Calculations on a defect pair of a Be dopant on a Si site and a N dopant on a C site (Be_Si–N_C) in 4H-SiC (P6_3mc, hexagonal) (most stable configuration of each charge state) with HSE (remark: not checked against measurements) yield a ΔE^f (q = 0, hydrostatic, ΔV/V0 = -1.5%) of -81 meV, a ΔE^f (q = 0, hydrostatic, ΔV/V0 = +1.5%) of 72 meV, a formation enthalpy change of the defect in charge state 0 with -2% equibiaxial strain in the (001) plane of -292 meV, a formation enthalpy change of the defect in charge state 0 with +2% equibiaxial strain in the (001) plane of 171 meV, a formation enthalpy change of the defect in charge state 0 with uniaxial loading along [100] to -1% strain, preferred orientation of -71 meV and a formation enthalpy change of the defect in charge state 0 with uniaxial loading along [100] to +1% strain, preferred orientation of 19 meV. With HSE, we obtain for a defect pair of a B dopant on a Si site and a P dopant on a Si site (B_Si–P_Si) in hafnon (HfSiO4) (most stable configuration of each charge state) (remark: the pair may not be bound; not checked against measurements) a formation energy relative to the unstrained crystal at -1.5% hydrostatic volume strain, charge -2, Fermi energy at the valence band edge of -31 meV, a formation energy relative to the unstrained crystal at +1.5% hydrostatic volume strain, charge -2, Fermi energy at the valence band edge of 5 meV, a formation energy at -2% (001) biaxial strain relative to the unstrained crystal, charge state -2, Fermi level at the valence band maximum of -166 meV, a formation energy at +2% (001) biaxial strain relative to the unstrained crystal, charge state -2, Fermi level at the valence band maximum of 10 meV, a ΔE_form (-1% strain, uniaxial stress ∥ [100], q = -2, EF at VBM, most stable orientation) of -38 meV and a ΔE_form (+1% strain, uniaxial stress ∥ [100], q = -2, EF at VBM, most stable orientation) of 15 meV. Calculations on a defect pair of a Be dopant on an Al site and a Mg dopant on an Al site (Be_Al–Mg_Al) in wurtzite AlN (P6_3mc, hexagonal) (most stable configuration of each charge state) with HSE (remark: the pair may not be bound; not checked against measurements) yield a formation energy relative to the unstrained crystal at -1.5% hydrostatic volume strain, charge -2, Fermi energy at the valence band edge of 25 meV, a formation energy relative to the unstrained crystal at +1.5% hydrostatic volume strain, charge -2, Fermi energy at the valence band edge of -34 meV, a formation energy at -2% (001) biaxial strain relative to the unstrained crystal, charge state -2, Fermi level at the valence band maximum of 434 meV, a formation energy at +2% (001) biaxial strain relative to the unstrained crystal, charge state -2, Fermi level at the valence band maximum of -524 meV, a ΔE_form (-1% strain, uniaxial stress ∥ [100], q = -2, EF at VBM, most stable orientation) of 87 meV and a ΔE_form (+1% strain, uniaxial stress ∥ [100], q = -2, EF at VBM, most stable orientation) of -97 meV. Calculations on a Nb dopant on a Hf site (Nb_Hf) in baddeleyite-type HfO2 (most stable configuration of each charge state) with HSE (remark: not checked against measurements) yield a formation energy relative to the unstrained crystal at -1.5% hydrostatic volume strain, charge +1, Fermi energy at the valence band edge of -82 meV, a formation energy relative to the unstrained crystal at +1.5% hydrostatic volume strain, charge +1, Fermi energy at the valence band edge of 65 meV, a formation energy at -2% (001) biaxial strain relative to the unstrained crystal, charge state +1, Fermi level at the valence band maximum of -258 meV, a formation energy at +2% (001) biaxial strain relative to the unstrained crystal, charge state +1, Fermi level at the valence band maximum of 165 meV, a strain-induced shift in formation energy for charge state q = +1 with EF at the valence band maximum, uniaxial stress along [100], ε = -1% of -62 meV and a strain-induced shift in formation energy for charge state q = +1 with EF at the valence band maximum, uniaxial stress along [100], ε = +1% of 60 meV.